## O vacancy near the interface of Hf0.5Zr0.5O2 on SiO2 on Si(001), 2.7 Å into the amorphous Hf0.5Zr0.5O2 from interface 2, the first interface of SiO2 with Hf0.5Zr0.5O2, at a site bonded to 1 Hf + 2 Zr, Fermi level at the VBM of Si, against O2 molecules
HSE06 results
remark: one site in one model; not checked against measurements
E_f (q = +1): 5.63 eV
E_f (q = 0): 6.47 eV

## near-interface As vacancy at Al2O3 on As-terminated In0.5Ga0.5As(001), 9.7 Å into the In0.5Ga0.5As from interface 1, the upper As-terminated (001) face of In0.5Ga0.5As against Al2O3, at a site bonded to 2 Ga + 2 In, Fermi level at the VBM of In0.5Ga0.5As, against grey As
HSE06 results
remark: one site in one model; the defect moves or rebonds away from this site; not converged with the cell's size; not checked against measurements
E_f (q = -3): 5.53 eV

## Ga replacing Al near the interface between an Al2O3 overlayer and Al0.25Ga0.75N(0001), 2.8 Å into the amorphous Al2O3 from interface 1, the Ga face, (0001), of Al0.25Ga0.75N against Al2O3, at a site bonded to 6 O, Fermi level at the VBM of Al0.25Ga0.75N, against α-Ga and fcc Al
r2SCAN results
remark: one site in one model; not checked against measurements
E_f (q = 0): 3.28 eV

## O vacancy near the interface of orthorhombic Hf0.5Zr0.5O2(100) on amorphous Al2O3, 5.9 Å into the orthorhombic Hf0.5Zr0.5O2 from interface 1, at a site bonded to 1 Hf + 2 Zr, Fermi level at the VBM of orthorhombic Hf0.5Zr0.5O2, against O2 molecules
HSE06 results
remark: one site in one model; not checked against measurements
E_f (q = +1): 2.24 eV
E_f (q = 0): 6.37 eV
E_f (q = -1): 11.46 eV
E_f (q = -2): 16.44 eV

## CH3O adsorbed on Ru(10-15) precovered with 2,3-dimethylbutadiene at 1.2 molecules per nm², 1.69 nm² cell, dmbd: 2,3-dimethylbutadiene
r²SCAN+rVV10//rev-vdW-DF2 results
remark: the same calculation in rev-vdW-DF2 missed its lab check on clean surfaces
formation energy (gas-phase references: CH4, H2O, H2): -0.08 eV

## hafnium on the zinc site near the interface of a-HfO2 on a-InGaZn4O7, 1.5 Å into the amorphous InGaZn4O7 from interface 1, at a site bonded to 4 O, Fermi level at the VBM of amorphous InGaZn4O7, against hcp Hf and hcp Zn
HISS results
remark: one site in one model; includes a wider rearrangement of the stack; not converged with the cell's size; a hybrid's energy for a metal is a doubtful reference; not checked against measurements
E_f (q = +2): -11.90 eV

## CH3CH2CHC* on Al-terminated Ni2Al3(10-11)
optB88-vdW//rev-vdW-DF2 results
remark: the same calculation in rev-vdW-DF2 missed its lab check
formation energy (reference species: CH4(g), H2(g)): 2.64 eV

## interstitial O in amorphous In-Ga-Zn-O with an In:Ga:Zn atomic ratio of 5:1:6, site adopting a peroxide structure at charge 0, where one O sits 1.97 and 1.99 Å from two Zn and the other 2.15 and 2.24 Å from two In, electron chemical potential at the CBM, energies relative to ½O2
DD-PBE0 results
remark: a learned potential made the glass; not checked against measurements, and a related check on crystals missed; one site in one model; includes a lasting rearrangement of the glass
E_f (q = -2): -1.00 eV

## gallium on the hafnium site near the interface of a-HfO2 on a-InGa3Zn2O8, 6.1 Å into the amorphous HfO2 from interface 1, at a site bonded to 7 O, Fermi level at the VBM of amorphous InGa3Zn2O8, against α-Ga and hcp Hf
HSE06 results
remark: one site in one model; a hybrid's energy for a metal is a doubtful reference; not checked against measurements
E_f (q = 0): 7.74 eV
E_f (q = -1): 9.17 eV

## missing N atom near the interface of amorphous Al2O3 with amorphous Si3N4, 5.2 Å into a-Si3N4 from interface 2, 3 Si neighbors, EF = E_VBM(a-Si3N4), N2 molecule reference
r2SCAN results
remark: one site in one model; the defect moves or rebonds away from this site; its rebonding leaves an atom further out short of a bond; not converged with the cell's size; not checked against measurements
E_f (q = +3): -1.08 eV

## Ge on Si's site near the interface of SiO2 on Si0.75Ge0.25(001) strained to Si, 5.8 Å into the amorphous SiO2 from interface 1, at a site bonded to 4 O, Fermi level at the VBM of Si0.75Ge0.25, against Ge and Si
HSE06 results
remark: one site in one model; not checked against measurements
E_f (q = 0): 3.68 eV

## atomic hydrogen on the silicon-terminated (112) face of tetragonal WSi2 precovered with chlorine at 4.8 atoms/nm², in-plane cell area 1.24 nm²
RPBE//rev-vdW-DF2 results
remark: the same calculation in rev-vdW-DF2 missed its lab check on clean surfaces
formation energy relative to H2(g): -0.12 eV
adsorption energy penalty vs. the clean surface (positive = weaker binding): 0.40 eV

## SiH3SiH2SiH2 adsorbate on the NiSi(111) slab with mixed Ni–Si termination and a pre-existing Ni adlayer of 7.8 atoms/nm², in-plane cell area 1.16 nm²
rev-vdW-DF2 results
remark: this method missed its lab check on clean surfaces; an adsorbate has partly split; an adsorbed state may be short-lived
formation energy (reference species: SiH4(g), H2(g)): -3.92 eV
adsorption energy penalty vs. the clean surface (positive = weaker binding): -2.87 eV

## HCO(ads) on (Al,Co)-terminated CoAl(110) with Al(CH3)(ads) already present at 3.3 nm⁻², in-plane cell area 0.91 nm²
r²SCAN+rVV10//rev-vdW-DF2 results
remark: the same calculation in rev-vdW-DF2 missed its lab check on clean surfaces; the slab's lower magnetic state isn't used
formation energy (gas-phase references: CH4, H2O, H2): 0.83 eV
adsorption energy penalty vs. the clean surface (positive = weaker binding): -0.04 eV

## interstitial O in amorphous In-Ga oxide (In:Ga = 3:1), at a site where it rests at charge 0 as a peroxide ion, with O bonded to In at 2.18 Å, In at 2.20 Å, In at 2.37 Å, and O bonded to Ga at 2.14 Å, In at 2.19 Å, Fermi level at the conduction band minimum, against ½O2
r2SCAN results
remark: a learned potential made the glass; not checked against measurements, and a related check on crystals missed; one site in one model
E_f (q = -2): 0.16 eV

## hydrogen interstitial close to the amorphous ZrO2/amorphous Al2O3 interface, on the a-ZrO2 side, 5.8 Å from interface 2, bonds: 1 O at charge +1, 2 Zr at charge -1, Fermi level at the valence band maximum of a-ZrO2, chemical potential from H2 molecules
r2SCAN results
remark: one site in one model; its depth differs with its charge; not checked against measurements
E_f (q = +1): -2.77 eV